Crystal; Symmetry; System; Theory; Remark; Result
β-Ga2O3 (C2/m) with I on 5.56% of the O sites (3.2×10²¹ cm⁻³); -; periodic array of neutral dopants, site beside 3 Ga (1 of them tetrahedral), at the undoped r2SCAN lattice, no spin-orbit coupling; TASK on r²SCAN geometries; not checked against measurements; "Fermi level relative to the conduction band minimum in the rigid-band model of the undoped host with the same number of electrons 1.813 eV; DOS at the Fermi level in the rigid-band approximation (undoped host, same electron density) 3.6e+21 per eV per cm³"
cubic yttrium oxide; Ia-3, No. 206; substitutional Co impurity at the Y site, on Y bonded to 6 O at 2.28 Å on average, magnetization 3 μB per cell at charge +1 and 4 μB per cell at charge 0, not the lowest-energy form at charge +1; HSE06; "the same atoms are lower as another defect; the host also self-traps holes; such barriers missed their lab check, and real ones can be far lower"; "classical hole capture barrier at charge 0 from the configuration coordinate diagram 0.02 eV; nonradiative hole capture barrier in the Marcus approximation, charge state 0 before capture 0.03 eV"
bare β-Si3N4(10-10); -; "W atom (in F4W; bonded to 4 F, and to 2 N of the surface) of reacted WF6 (split into F4W (on N) and 2 × F (on Si)), coverage 0.76 per nm²"; r²SCAN ΔSCF on r²SCAN+rVV10 geometries; "its lab check passed, but had no case like this; its calibration, in a metal, may not carry over; other products may be lower; less sure, as electrons probably drifted into a level that the hole pulls down; less sure for a transition metal in a compound"; binding energy E_b of the tungsten 4f7/2 level with respect to the vacuum level of the surface without adsorbates (calibrated to one measured line) 41.78 eV
Al-terminated D023-ZrAl3(110) covered by a CN adlayer; -; 1.47 nm² surface supercell; r²SCAN+rVV10//rev-vdW-DF2; "not checked against measurements; the surface itself rearranges"; "coverage-dependent average formation energy per adsorbate, θ = 4.1 nm⁻², relative to CH4, NH3 and H2 in the gas phase 2.34 eV; coverage-dependent average formation energy per adsorbate, θ = 6.8 nm⁻², relative to CH4, NH3 and H2 in the gas phase 2.42 eV; coverage-dependent average formation energy per adsorbate, θ = 8.2 nm⁻², relative to CH4, NH3 and H2 in the gas phase 2.47 eV"
amorphous In-Zn oxide (In:Zn = 1:2); -; "Zn atom (bonded to 4 O; 3.48 Å from the defect) at an O vacancy holding one H (charge -1; as H on metal; the missing O was bonded to 4 Zn; nearest metals Zn at 1.6 Å, Zn at 1.6 Å, Zn at 1.8 Å, Zn at 2.1 Å and Zn at 3.3 Å)"; HSE06 on r²SCAN geometries; "such values missed their lab check; a learned potential made the glass; it may ionize in a larger cell; metals trap two of the electrons, and in HSE06 such forms are almost never as stable as charge +1; the sign means little, as η is near 1"; nuclear quadrupole coupling constant C_Q of ⁶⁷Zn 17.9 MHz
Ti2CN; I4_1/amd, No. 141; vacancy-mediated Os diffusion, atomically ordered alloy, impurity substituting for titanium and paired with a vacant titanium site; PBEsol on r²SCAN geometries; "not checked against measurements; activation energies built on it missed their lab check"; "diffusion barrier along [100] 4.37 eV; upper bound on the barrier to 3D long-range migration, E_m 4.51 eV; energy of the highest solute–vacancy exchange transition state above the lowest-energy solute–vacancy pair 3.92 eV"
Ge–N bond cleavage in GeF3-NHGe(OH)3 (a cluster model of an oxidized germanium nitride surface) by HF2⁻ in aqueous solution; -; plus 3 explicit H2O, etchant conc. 1 M, proceeding associatively; PBE0-D3(BJ)/SMD//B3LYP-D4; this method missed its lab check; "Gibbs energy of the fourth transition state relative to the separated reactants, Ge-F forms and H transfer, 25 °C -22.0 kJ/mol; ΔG(INT4) vs. separated reactants (adduct, 25 °C) -81.9 kJ/mol; G_rel of the fifth TS (2 H transfers) at 25 °C, referenced to the free reactants -61.8 kJ/mol; relative free energy ΔG of the adduct IM5 at 25 °C (separated reactants taken as zero) -83.7 kJ/mol; Gibbs energy of the sixth transition state relative to the separated reactants (Ge-N breaks and H transfer, 25 °C) -35.6 kJ/mol; product-complex free energy at 25 °C, referenced to the free reactants -103.0 kJ/mol"
additional silver atom in the amorphous Ni60Nb40 matrix; -; largest-void insertion with ionic relaxation, mean of the per-site values; PBEsol on r²SCAN geometries; "not checked against measurements; a learned potential made the glass; other atoms move most in some hops"; dissolution energy at the saddle point of the lowest-barrier hop, relative to bulk Ag 3.06 eV
SiH3N(CH3)2* → N(CH3)2* + SiH3* reaction on Si-precovered (12.6 Si/nm²), Si-terminated RhSi(011) of MnP type with axes b < a < c; -; 1.58 nm² surface supercell; optB88-vdW//rev-vdW-DF2; "not checked against measurements; the search may have missed a lower arrangement of the layer"; reaction energy with each species adsorbed separately -0.54 eV
amorphous InGaZnO4 with no adsorbates; -; "band of the Al-C stretch of CH3 bonded to Al (mixed with the motion of the slab's own bonds; one mode per cell) at the reacting site after the step AlMe2* → AlMe* + Me* (earlier: AlMe3 monomer dissociates at its bond to Me), 1.2 nm² supercell"; PBEsol; "not checked against measurements; one small patch, and a learned potential made the glass; the product may have lower forms"; infrared intensity per cell for polarization perpendicular to the surface 0.8 km/mol
product complex of the gas-phase ligand exchange Ru(CH2CHCH2)2(cod) + SiH2Cl2 → Ru(CH2CHCH2)(cod)Cl + SiH2ClCH2CHCH2; -; "singlet; cod: 1,5-cyclooctadiene"; ωB97X-D3(BJ); -; "d(Ru–C) for the bond broken by the reaction 2.35 Å; bond order (Mayer) of the Ru–C bond broken on going from reactants to products 0.89; d(Si–Cl) for the bond broken by the reaction 4.76 Å; bond order (Mayer) of the Si–Cl bond broken on going from reactants to products 0.00; Ru–Cl distance (bond formed in the reaction) 2.43 Å; Mayer bond order of the new Ru–Cl bond made by the reaction 0.82"
amorphous In-Zn oxide (In:Zn = 1:1); -; Zn atom (bonded to 4 O at 1.92 to 2.11 Å), defect-free, quenched sample 7; HSE06 on r²SCAN geometries; "such values missed their lab check; a learned potential made the glass"; nuclear quadrupole coupling constant C_Q of ⁶⁷Zn 25.2 MHz